Calculated properties

Calculations on V_Ga near the HfO2/GaAs(110) interface (5.0 Å deep in GaAs at the lower interface 2, GaAs(110)/HfO2, 4 As neighbours) with HSE06 (remark: one site in one model; this method missed its lab check) yield an ε_vert(-2→-3) − E_VBM(GaAs) of 1.06 eV, an E_rel (q: -2 → -3, after the vertical transition) of 0.36 eV, an ε_vert(-3→-2) − E_VBM(GaAs) of 0.50 eV, an E_rel (q: -3 → -2, after the vertical transition) of 0.21 eV and a mass-weighted structural difference between the equilibrium geometries in charge states -2 and -3 of 3.7 amu^½ Å.
Calculations on an O vacancy near the Al2O3/As-terminated GaAs(001) interface (a-Al2O3, 2.2 Å from interface 1 = upper As-terminated GaAs(001) surface in contact with Al2O3, 4×Al coordination) with HSE06 (remark: one site in one model; a metastable level; a nearby site is lower; a lower state of another sort isn't counted; includes a wider rearrangement of the stack; not converged with the cell's size; a lower structure may be missing; this method missed its lab check; includes rebonding) yield an ε_vert(+2→+1) − E_VBM(GaAs) of 1.22 eV, an E_rel (q: +2 → +1, after the vertical transition) of 0.97 eV and a mass-weighted structural difference between the equilibrium geometries in charge states +2 and +1 of 9.2 amu^½ Å.
With HSE06, we obtain for a near-interface V_As in a pseudomorphic Al0.25Ga0.75As/GaAs(001) heterostructure (0.7 Å into the GaAs from interface 1, site bonded to 4 Ga) (remark: one site in one model; a metastable level; the defect moves or rebonds away from this site; not converged with the cell's size; this method missed its lab check; includes rebonding) an ε_vert(-2→-3) − E_VBM(GaAs) of 1.01 eV, an E_rel (q: -2 → -3, after the vertical transition) of 0.28 eV, an ε_vert(-3→-2) − E_VBM(GaAs) of 0.58 eV, an E_rel (q: -3 → -2, after the vertical transition) of 0.15 eV and a mass-weighted structural difference between the equilibrium geometries in charge states -2 and -3 of 29.8 amu^½ Å.